Relaxed structures from a DFT study of Mn on In's site at the In core of the perfect 60° dislocation in InP (F-43m)

They can include metastable forms and reference structures, such as a clean host or a free molecule. Learned potentials proposed many of the starting structures, and made any amorphous part.

The defect in the dipole's cell (In287MnP288, charge -2, net moment 4.2 μB), relaxed in r2SCAN:
576
Lattice="19.6787 -20.5315 -0.9592 23.5939 20.5315 0.4259 0 0 16.707" pbc="T T T"
P 23.928 -3.845 -0.068
In 19.052 -2.972 -0.069
In 26.344 -2.992 -0.063
P 16.711 -3.879 0.038
P 21.71 -7.255 0.122
P 29.094 -7.184 0.131
In 24.117 -6.405 0.087
P 31.613 -3.541 0.069
P 21.516 -17.533 0.213
In 23.972 -16.657 0.205
P 24.139 -14.089 0.224
In 26.586 -13.253 0.228
P 26.645 -10.668 0.19
In 21.778 -9.815 0.199
In 29.081 -9.79 0.213
In 16.908 -6.417 0.207
In 31.517 -6.168 0.181
P 11.424 -0.627 0.244
In 16.806 -16.683 0.274
P 16.951 -14.126 0.34
In 19.344 -13.241 0.264
P 19.378 -10.684 0.262
In 14.623 -9.848 0.399
P 14.552 -7.318 0.409
Mn 34.167 -2.867 0.404
P 12.244 -10.713 0.538
In 12.06 -3.081 0.452
In 9.826 -6.615 0.643
P 42.14 -0.464 0.584
In 37.453 0.434 0.619
P 35.058 -0.515 0.7
P 7.411 -7.332 0.769
P 9.803 -4.127 0.802
P 38.008 2.956 0.776
In 5.353 -2.931 0.933
In 33.449 4.058 0.946
In 35.857 7.3 0.894
P 33.441 6.569 1.008
P 6.04 -0.446 1.143
In 1.312 0.466 1.107
P 31.09 3.183 1.091
In 31.017 10.683 1.11
In 8.572 0.388 1.166
P 9.214 2.901 1.194
In 28.663 7.35 1.182
P 28.62 9.876 1.212
In 11.797 3.615 1.278
P 11.776 6.261 1.254
P 26.313 6.422 1.307
In 14.19 7.224 1.319
P 14.21 9.836 1.254
P 21.485 9.817 1.342
In 16.643 10.698 1.324
In 23.882 10.697 1.309
P 16.719 13.274 1.325
P 23.949 13.253 1.347
In 26.341 14.155 1.301
P 16.859 2.959 1.441
In 26.457 3.875 1.36
P 19.116 6.394 1.381
In 21.52 7.256 1.37
In 19.161 14.11 1.367
P 19.391 16.668 1.435
P 26.542 16.704 1.396
In 21.84 17.549 1.44
P 14.922 -0.553 1.466
P 24.112 2.961 1.47
In 19.266 3.829 1.471
In 17.264 0.408 1.628
P 22.164 -0.46 1.72
P 29.326 -0.423 1.705
In 24.532 0.425 1.708
P 20.281 -3.847 2.039
In 22.665 -2.988 1.997
In 31.458 0.825 1.977
P 27.671 -3.799 2.061
In 15.501 -3.002 2.108
In 30.132 -2.914 2.069
P 25.372 -7.242 2.187
In 20.489 -6.398 2.204
In 27.798 -6.374 2.199
In 20.352 -16.662 2.306
P 20.524 -14.101 2.347
In 22.94 -13.232 2.313
P 22.991 -10.666 2.289
P 30.283 -10.714 2.313
In 25.414 -9.815 2.27
P 18.11 -7.274 2.295
P 32.735 -7.139 2.289
P 17.937 -17.572 2.352
In 15.805 -13.236 2.439
In 18.19 -9.822 2.354
In 35.203 -6.311 2.44
P 35.356 -3.746 2.409
P 15.808 -10.696 2.476
In 13.362 -6.479 2.511
P 13.221 -3.958 2.518
In 11.049 -9.91 2.643
In 37.857 -2.999 2.563
P 11.015 -7.402 2.714
P 38.574 -0.492 2.693
In 41.009 0.427 2.678
In 34.096 0.656 2.765
In 6.285 -6.439 2.875
In 8.774 -3.171 2.92
In 36.947 3.917 2.873
P 6.373 -3.905 3.002
P 34.558 3.154 3.01
P 37.013 6.448 2.967
In 32.258 7.371 3.112
P 2.446 -0.426 3.192
In 4.914 0.465 3.226
In 29.924 4.043 3.187
P 32.219 9.885 3.183
P 9.526 -0.73 3.287
P 5.479 2.995 3.251
In 7.99 3.8 3.277
P 8.108 6.386 3.281
P 29.866 6.557 3.26
In 10.573 7.199 3.328
In 27.445 10.728 3.313
In 13.009 10.776 3.323
In 13.558 0.263 3.43
P 13.141 2.845 3.388
P 15.454 6.375 3.423
In 25.116 7.282 3.399
P 17.861 9.818 3.416
P 25.068 9.833 3.391
In 20.28 10.676 3.432
P 27.481 13.266 3.376
In 22.774 14.119 3.444
P 27.65 3.008 3.455
In 15.557 3.789 3.499
In 22.9 3.842 3.545
P 22.736 6.398 3.461
In 17.875 7.244 3.46
P 20.36 13.24 3.451
P 23.006 16.675 3.517
In 25.424 17.592 3.496
P 20.519 2.97 3.578
P 18.542 -0.454 3.759
P 25.766 -0.467 3.83
In 20.917 0.427 3.772
In 28.095 0.492 3.755
P 23.931 -3.843 4.112
In 19.052 -2.971 4.107
In 26.348 -2.989 4.113
P 16.71 -3.879 4.215
P 31.58 -3.56 4.247
P 21.712 -7.253 4.299
P 29.092 -7.184 4.306
In 24.12 -6.404 4.264
P 21.515 -17.533 4.389
In 16.805 -16.681 4.448
In 23.971 -16.658 4.381
P 24.138 -14.09 4.401
In 26.585 -13.254 4.404
In 19.345 -13.24 4.441
P 19.38 -10.683 4.439
P 26.644 -10.668 4.366
In 21.78 -9.814 4.376
In 29.081 -9.793 4.388
In 16.907 -6.417 4.383
In 31.523 -6.205 4.354
P 11.424 -0.63 4.417
P 16.952 -14.124 4.517
In 34.235 -2.897 4.539
In 14.623 -9.848 4.576
P 14.551 -7.318 4.586
In 12.063 -3.083 4.63
P 12.244 -10.713 4.715
In 9.826 -6.615 4.82
P 42.142 -0.464 4.761
In 37.474 0.432 4.781
P 7.411 -7.33 4.946
P 35.011 -0.408 4.856
P 38.005 2.958 4.949
P 9.803 -4.127 4.979
In 5.353 -2.93 5.11
In 33.452 4.055 5.119
In 35.856 7.3 5.07
P 33.441 6.566 5.184
P 6.038 -0.446 5.321
In 8.57 0.388 5.343
In 1.315 0.465 5.284
P 31.092 3.185 5.265
In 31.016 10.685 5.287
P 9.214 2.901 5.371
P 11.776 6.261 5.429
In 28.661 7.354 5.361
P 14.208 9.837 5.427
P 28.618 9.88 5.39
In 11.797 3.615 5.453
In 26.455 3.876 5.536
P 26.312 6.423 5.484
In 14.19 7.224 5.493
In 21.521 7.255 5.547
P 21.486 9.816 5.519
In 16.643 10.694 5.495
In 23.883 10.696 5.486
P 16.719 13.274 5.488
P 23.95 13.253 5.524
In 19.165 14.106 5.542
In 26.342 14.154 5.477
P 14.924 -0.553 5.643
P 16.861 2.958 5.619
P 24.11 2.962 5.646
In 19.268 3.828 5.648
P 19.117 6.393 5.558
P 19.397 16.666 5.601
P 26.542 16.703 5.573
In 21.849 17.548 5.613
In 17.265 0.408 5.806
P 22.162 -0.459 5.894
P 29.32 -0.422 5.889
In 24.53 0.427 5.883
P 20.28 -3.847 6.216
P 27.681 -3.799 6.238
In 22.663 -2.986 6.174
In 31.439 0.835 6.162
In 15.501 -3.002 6.285
In 30.134 -2.899 6.275
In 25.416 -9.814 6.447
P 25.376 -7.241 6.365
In 20.489 -6.398 6.381
In 27.802 -6.375 6.377
P 17.936 -17.569 6.528
In 20.353 -16.661 6.484
P 20.524 -14.101 6.524
In 22.941 -13.231 6.49
P 22.992 -10.665 6.466
P 30.28 -10.717 6.49
In 18.189 -9.822 6.531
P 18.109 -7.274 6.472
P 32.732 -7.153 6.473
In 15.804 -13.237 6.616
In 35.207 -6.376 6.622
P 15.807 -10.697 6.653
In 13.362 -6.479 6.688
P 13.222 -3.959 6.696
P 35.395 -3.801 6.671
In 37.909 -2.995 6.74
In 11.049 -9.91 6.82
P 11.015 -7.402 6.891
P 38.571 -0.484 6.868
In 41.016 0.429 6.855
In 34.057 0.671 6.986
In 36.947 3.914 7.05
In 6.284 -6.44 7.053
In 8.773 -3.171 7.096
P 37.012 6.445 7.144
P 6.372 -3.905 7.179
P 34.555 3.159 7.191
In 32.259 7.371 7.288
P 2.445 -0.426 7.37
In 4.912 0.465 7.404
P 5.477 2.995 7.428
In 29.923 4.046 7.362
P 29.867 6.558 7.436
P 32.219 9.886 7.359
P 9.526 -0.731 7.463
In 7.989 3.799 7.455
P 8.106 6.385 7.457
In 10.572 7.196 7.506
In 27.445 10.728 7.492
In 13.009 10.759 7.503
In 13.558 0.263 7.606
P 13.14 2.845 7.564
P 27.648 3.011 7.632
P 15.452 6.375 7.598
P 22.737 6.397 7.639
In 17.874 7.244 7.635
In 25.116 7.281 7.577
P 17.859 9.819 7.59
P 25.068 9.832 7.569
In 20.279 10.674 7.607
P 20.36 13.238 7.627
P 27.48 13.266 7.553
In 22.775 14.119 7.62
In 15.556 3.789 7.674
In 22.902 3.842 7.724
P 23.005 16.675 7.696
In 25.424 17.592 7.673
P 20.52 2.97 7.756
P 18.544 -0.454 7.937
In 28.083 0.495 7.94
P 25.758 -0.468 8.007
In 20.919 0.426 7.95
P 23.932 -3.844 8.286
In 19.052 -2.971 8.284
In 26.348 -2.988 8.292
In 24.119 -6.404 8.441
P 16.711 -3.879 8.392
P 31.578 -3.562 8.441
P 26.645 -10.666 8.543
P 21.711 -7.254 8.475
P 29.093 -7.183 8.486
In 31.526 -6.214 8.541
P 21.516 -17.532 8.567
In 16.805 -16.684 8.626
In 23.972 -16.656 8.559
P 24.139 -14.088 8.578
In 26.587 -13.253 8.581
In 19.344 -13.242 8.618
P 19.379 -10.684 8.615
In 21.778 -9.815 8.553
In 29.083 -9.794 8.566
In 16.908 -6.417 8.56
P 11.423 -0.628 8.594
P 16.949 -14.127 8.694
In 14.623 -9.848 8.753
P 14.552 -7.318 8.763
In 12.062 -3.081 8.806
In 34.211 -2.895 8.759
P 12.245 -10.713 8.891
P 42.14 -0.462 8.941
In 9.825 -6.615 8.997
P 35.013 -0.416 9.038
In 37.479 0.428 8.967
P 7.411 -7.332 9.123
P 38.002 2.956 9.126
P 9.803 -4.127 9.155
In 35.857 7.3 9.248
In 5.352 -2.931 9.287
In 33.448 4.062 9.301
P 31.087 3.195 9.445
P 33.441 6.571 9.362
P 6.037 -0.447 9.497
In 8.568 0.387 9.519
In 1.314 0.467 9.462
P 9.212 2.9 9.547
In 28.663 7.35 9.54
In 31.017 10.682 9.465
In 11.796 3.612 9.631
P 11.775 6.258 9.607
P 14.209 9.831 9.608
P 28.62 9.876 9.568
In 26.457 3.874 9.718
P 19.115 6.394 9.734
P 26.313 6.422 9.662
In 14.19 7.218 9.672
In 21.519 7.255 9.724
P 21.484 9.817 9.696
In 16.645 10.682 9.677
In 23.882 10.696 9.663
P 16.724 13.263 9.678
P 23.948 13.253 9.701
In 19.169 14.101 9.721
In 26.341 14.155 9.654
P 14.922 -0.553 9.82
P 16.859 2.959 9.794
P 24.112 2.961 9.825
In 19.266 3.829 9.824
P 19.4 16.662 9.791
P 26.54 16.703 9.751
In 21.854 17.549 9.795
In 17.263 0.408 9.982
P 22.164 -0.46 10.074
P 29.317 -0.422 10.066
In 24.533 0.426 10.065
In 31.433 0.844 10.334
P 20.281 -3.847 10.392
P 27.677 -3.799 10.415
In 22.665 -2.987 10.35
P 25.374 -7.241 10.541
In 15.5 -3.002 10.462
In 30.13 -2.897 10.481
P 22.991 -10.665 10.642
In 25.415 -9.815 10.625
P 18.109 -7.275 10.649
In 20.488 -6.398 10.558
In 27.8 -6.374 10.56
P 17.933 -17.57 10.707
In 20.35 -16.661 10.661
P 20.523 -14.101 10.701
In 22.94 -13.231 10.667
P 30.279 -10.718 10.669
In 18.189 -9.823 10.708
P 32.73 -7.155 10.657
In 15.804 -13.238 10.793
P 15.807 -10.698 10.829
In 35.205 -6.378 10.808
In 13.362 -6.479 10.864
P 13.221 -3.959 10.873
P 35.385 -3.802 10.867
In 37.901 -2.996 10.928
In 11.049 -9.911 10.997
In 41.01 0.428 11.035
P 11.015 -7.402 11.067
P 38.564 -0.485 11.056
In 6.284 -6.44 11.229
In 34.047 0.668 11.168
In 36.947 3.913 11.231
In 8.773 -3.173 11.272
P 37.012 6.444 11.32
P 6.372 -3.905 11.355
P 34.556 3.156 11.364
P 2.446 -0.426 11.547
In 32.259 7.368 11.47
P 32.22 9.883 11.537
P 9.525 -0.732 11.638
In 4.914 0.464 11.582
P 5.478 2.994 11.605
In 7.99 3.799 11.631
In 29.927 4.042 11.555
P 8.106 6.384 11.634
P 29.867 6.555 11.618
P 13.141 2.844 11.742
In 10.572 7.195 11.682
P 25.067 9.833 11.745
In 27.444 10.728 11.667
In 13.008 10.757 11.682
P 27.48 13.266 11.73
In 13.556 0.263 11.784
P 27.651 3.007 11.812
P 15.453 6.373 11.777
P 22.735 6.398 11.815
In 17.875 7.242 11.815
In 25.115 7.282 11.753
P 17.861 9.817 11.773
In 20.28 10.674 11.786
P 20.361 13.238 11.808
In 22.776 14.118 11.798
P 20.518 2.97 11.931
In 15.557 3.787 11.853
In 22.9 3.842 11.9
P 23.005 16.675 11.878
In 25.424 17.592 11.852
P 18.542 -0.455 12.113
In 20.916 0.427 12.126
In 28.098 0.492 12.131
P 25.767 -0.467 12.186
P 23.93 -3.844 12.463
In 19.051 -2.972 12.46
In 26.346 -2.989 12.47
In 24.119 -6.404 12.618
P 16.71 -3.88 12.568
P 31.574 -3.563 12.627
P 21.513 -17.534 12.743
In 23.97 -16.658 12.735
P 26.643 -10.669 12.72
In 21.779 -9.814 12.73
In 29.08 -9.795 12.745
P 21.711 -7.254 12.652
P 29.09 -7.186 12.664
In 16.907 -6.418 12.737
In 31.521 -6.208 12.727
In 16.803 -16.682 12.806
P 24.137 -14.09 12.754
In 26.584 -13.255 12.758
In 19.344 -13.241 12.795
P 19.379 -10.684 12.792
P 11.42 -0.629 12.772
P 16.95 -14.125 12.871
In 14.622 -9.85 12.93
P 14.551 -7.319 12.939
In 12.061 -3.082 12.983
In 34.223 -2.907 12.99
P 12.243 -10.716 13.068
P 42.137 -0.465 13.118
In 9.826 -6.615 13.174
P 34.997 -0.409 13.224
In 37.464 0.432 13.156
P 7.411 -7.331 13.299
P 9.803 -4.128 13.332
P 38.002 2.957 13.306
In 35.855 7.296 13.425
In 5.354 -2.93 13.463
In 33.452 4.043 13.484
P 33.441 6.556 13.54
In 1.312 0.464 13.639
P 31.098 3.158 13.622
In 31.016 10.684 13.641
P 6.042 -0.446 13.674
In 8.575 0.387 13.697
P 9.215 2.901 13.725
In 28.661 7.354 13.717
P 28.618 9.879 13.744
In 11.798 3.615 13.807
P 11.776 6.261 13.784
P 26.311 6.423 13.837
In 14.19 7.221 13.849
P 14.208 9.834 13.787
In 23.882 10.697 13.84
In 26.342 14.155 13.831
In 26.455 3.876 13.893
P 19.116 6.393 13.912
In 21.52 7.255 13.901
P 21.486 9.816 13.874
In 16.643 10.689 13.856
P 16.72 13.268 13.864
P 23.95 13.253 13.879
In 19.164 14.106 13.899
P 26.543 16.704 13.928
P 14.922 -0.554 13.997
P 16.86 2.958 13.973
P 24.11 2.961 14
In 19.267 3.828 14.002
P 19.39 16.666 13.98
In 21.844 17.547 13.974
P 22.162 -0.46 14.248
P 29.333 -0.434 14.249
In 17.264 0.407 14.159
In 24.53 0.425 14.239
In 22.662 -2.987 14.527
P 20.279 -3.847 14.568
P 27.672 -3.802 14.589
In 15.501 -3.002 14.639
In 31.454 0.819 14.571
P 25.371 -7.244 14.718
In 20.488 -6.398 14.734
In 27.797 -6.376 14.736
In 30.13 -2.921 14.681
In 20.35 -16.663 14.837
In 22.94 -13.232 14.843
P 22.991 -10.666 14.819
P 30.282 -10.716 14.845
In 25.414 -9.816 14.801
P 18.109 -7.275 14.825
P 32.735 -7.146 14.836
P 17.935 -17.573 14.883
P 20.523 -14.102 14.878
In 18.188 -9.823 14.885
In 15.802 -13.239 14.97
P 15.806 -10.698 15.006
In 13.362 -6.479 15.041
In 35.204 -6.326 14.985
P 13.221 -3.958 15.049
P 35.342 -3.769 15.127
In 37.846 -3.001 15.109
In 11.049 -9.911 15.173
P 11.015 -7.402 15.244
P 38.563 -0.492 15.232
In 41.002 0.425 15.211
In 6.284 -6.44 15.406
In 8.774 -3.172 15.45
In 34.079 0.632 15.406
In 36.944 3.911 15.412
P 6.373 -3.905 15.532
P 34.557 3.14 15.55
P 37.011 6.443 15.498
In 32.259 7.369 15.642
P 2.446 -0.426 15.723
In 29.929 4.037 15.715
P 32.219 9.884 15.712
P 9.528 -0.732 15.818
In 4.914 0.464 15.757
P 5.478 2.995 15.781
In 7.989 3.8 15.808
P 8.107 6.385 15.811
P 29.869 6.551 15.788
In 27.444 10.729 15.845
P 13.141 2.845 15.918
In 10.572 7.198 15.86
In 25.116 7.282 15.93
P 17.86 9.818 15.95
P 25.068 9.833 15.922
In 13.008 10.771 15.86
P 27.481 13.267 15.907
In 13.556 0.264 15.959
P 27.65 3.009 15.984
In 15.556 3.789 16.028
P 15.453 6.375 15.954
P 22.736 6.397 15.992
In 17.874 7.244 15.991
In 20.279 10.676 15.962
P 20.36 13.239 15.984
In 22.773 14.119 15.974
In 25.423 17.592 16.027
P 20.519 2.969 16.109
In 22.901 3.841 16.077
P 23.005 16.675 16.053
P 18.544 -0.455 16.29
In 20.919 0.426 16.303
In 28.089 0.492 16.293
P 25.76 -0.469 16.359
